With SCAN, we obtain for Cu4SnSiSe2Te4 (Cm) (remark: doubtful: it includes the strain energy of another functional's geometry) an energy of mixing from Cu2SiSeTe2 and Cu2SnSeTe2 in the Cmc21 structure of 2.150 meV/atom.